Calculated properties

compound & symmetry & case & lab value & theory & remark & result \\
\hline
VLa2MgO6 & #148 & - & - & DFT (PBEsol) & - & DOS within ~0.4 eV of E_F 0.354 states/eV per atom; spin polarization ratio near the Fermi energy 96.47 %; maximum site-projected spin moment 0.789 Bohr magnetons \\
SrSiO3 & #221 & Ni on the Si site (Ni_Si), 1-in-8 replacement & - & DFT (PBEsol) & doubtful: the moment doesn't fit the electron count, so bands are partly filled on this k-mesh & total spin moment m_s of the cell 3.335 Bohr magnetons; maximum site-projected spin moment 1.844 Bohr magnetons \\
Pd3PtMg2 & #65 & neutral B interstitial defect (B_i), 36-atom simulation cell, with respect to the elemental phases & - & r2SCAN+D3(BJ)-ATM & doubtful: it includes the strain energy of another functional's geometry & defect formation enthalpy ΔH_f 0.6 eV \\
PdPtMo & #44 & - & - & r2SCAN meta-GGA & - & lattice constant a 2.757 Å; b 3.942 Å; length of lattice vector c 8.252 Å; ρ 14.72 g/cm^3; mean nearest-neighbour (NN) spacing 2.725 Å; min. internuclear distance 2.711 Å \\
Sn4S6SeTe & #156 & - & - & HSE06+D3(BJ) & doubtful & DOS within ~0.4 eV of E_F 0.083 states/eV per atom \\
PtRu3GeSi3 & #99 & (110)-oriented surface, 6.3 Å thick film & - & r2SCAN meta-GGA & - & DOS within ~0.2 eV of E_F 0.398 states/eV per atom \\
Pd3Se & #63 & - & - & HSE06 hybrid DFT & - & DOS within ~0.4 eV of E_F 0.284 states/eV per atom \\
V3Mn2Al2 & R-3m & (10-11) surface, 7.0 Å film & - & PBEsol+DMFT & - & highest long-lived on-site d-electron moment in the paramagnetic (PM) phase 2.706 Bohr magnetons; highest instantaneous on-site magnetic moment of the d electrons 3.102 Bohr magnetons \\
Ta3Sn & Pm-3n & As substituting for Sn, 1 in 8 & - & r2SCAN meta-GGA & - & substitutional energy -0.5 eV \\
Fe2YGe2 & #139 & - & - & HISS & doubtful: the run may have ended in a false, metastable or unconverged electronic or spin state & net magnetic moment μ 0.5 μB/atom \\
Ba5Al5Si & P-6m2 & neutral Ba vacancy (16-fold site), 44-atom cell, from the pure elements & - & HSE06 hybrid DFT & doubtful: it includes the strain energy of another functional's geometry & defect formation enthalpy ΔH_f 1.5 eV \\
AlFe2Ti3 & #123 & neutral Ti on the Al site (Ti_Al), 24-atom simulation cell & - & DFT (PBEsol) & - & DOS within ~0.4 eV of E_F 0.787 states/eV per atom; spin polarization ratio near the Fermi energy -0.76 %; total spin moment m_s of the cell 0.576 Bohr magnetons; maximum site-projected spin moment 0.183 Bohr magnetons \\
Zr4CoNi3Si4 & Pm & - & - & DFT (PBEsol) & - & enthalpy of formation -1.0 eV atom⁻¹ \\
Sr6ZnIn & C2/m & neutral H interstitial, 32-atom cell & - & BEEF-vdW & doubtful: the average over energy may be far from the value at the Fermi level itself, and can even change the other way & DOS within ~0.4 eV of E_F 0.929 states/eV per atom \\
Al2CoMn2B2 & #65 & (100)-oriented surface, 5.7 Å thick film & - & r2SCAN+rVV10 & doubtful: the cells may differ in a second way, such as a distortion that only some of them made, so their differences needn't come from the stated change & vacuum work function 4.3 eV \\
CaInN & - & (100) film, about 11 Å thick (on the ordered crystal's own axes), with Hg for the outermost In & - & HSE06 hybrid DFT & - & computed band-gap energy 0.0 eV \\
Bi2Te2Se & #11 & (010)-oriented surface, 4.3 Å thick film & Bi2Te2Se (R-3m): band gap 0.3 eV (n-type) & HSE12s & - & computed smallest valence-to-conduction band gap at the same k-point 1.087 eV \\
Al2Ir2Mn2VTa & #115 & neutral Mn on the Ta site (Mn_Ta), 32-atom simulation cell & - & r2SCAN meta-GGA & doubtful: the run may have ended in a false, metastable or unconverged electronic or spin state & average outward movement of the atoms coordinating the defect site -0.002 Å; maximum atomic displacement in the host lattice 0.045 Å \\
Ta3C2 & R-3m & (11-20) surface, 10.9 Å film & - & PET-OMat-S (machine-learned potential) & - & γ_surf 3.2 J m-2 \\
Sn2GaFe3 & #191 & neutral vacant Ga site (Va_Ga), 36-atom simulation cell, with respect to the elemental phases & - & r2SCAN+rVV10 & doubtful: it includes the strain energy of another functional's geometry & defect formation enthalpy ΔH_f 2.7 eV \\
ZnCsI3 & #12 & (001)-oriented surface, 12.3 Å thick film & - & DFT-LDA & - & γ_surf 0.1 J m-2 \\
Pd3RhTe6 & #146 & Br on the Te site (Br_Te) (site 2 of 2), 1-in-18 replacement & - & HSE06 hybrid DFT & - & substitutional energy 0.0 eV \\
Sn2Ge3 & #80 & neutral Ge self-interstitial (Ge_i), 30-atom simulation cell & - & HSE06 hybrid DFT & - & DOS within ~0.4 eV of E_F 0.116 states/eV per atom \\
PtLa2Ge3 & #25 & Ca on the La site (Ca_La) (next to 8 Ge and 4 Pt), 1-in-8 replacement & - & r2SCAN+SOC & - & DOS within ~0.4 eV of E_F 0.396 states/eV per atom \\
GaCuHf2 & #225 & (110)-oriented surface, 9.2 Å thick film & - & DFT-LDA & doubtful: it includes the strain energy of another functional's geometry & γ_surf 2.0 J m-2 \\
β-BiCsS2 & - & (001)-oriented surface, 3.6 Å thick film & - & HSE06 hybrid DFT & - & CBM depth below vacuum 1.9 eV \\
CdCa2O3 & - & (001) slab, approx. thickness: 10 Å, orientation: {110} (parent cubic basis) & - & DFT (PBEsol) & - & IP 3.5 eV \\
IrZr6Sb2 & #189 & As on the Sb site (As_Sb), doped with 8.33% arsenic & - & DFT (PBEsol) & - & DOS within ~0.4 eV of E_F 0.810 states/eV per atom \\
FeZn2 & I4/mmm & - & - & PBEsol+DMFT & - & highest long-lived on-site d-electron moment in the paramagnetic (PM) phase 1.959 Bohr magnetons; highest instantaneous on-site magnetic moment of the d electrons 2.356 Bohr magnetons \\
Al2CuNi2 & #160 & - & - & DFT-LDA & doubtful: it includes the strain energy of another functional's geometry & enthalpy of formation -0.3 eV atom⁻¹ \\
Ga2In2As3Sb & #42 & Si on the Sb site (Si_Sb), 1-in-4 replacement & - & DFT-LDA & doubtful: it includes the strain energy of another functional's geometry & substitutional energy 0.9 eV \\
In4CuPd15 & #123 & neutral vacant Pd site (Va_Pd) (site 6 of 6), 40-atom simulation cell, with respect to the elemental phases & - & DFT (PBEsol) & - & defect formation enthalpy ΔH_f 1.2 eV \\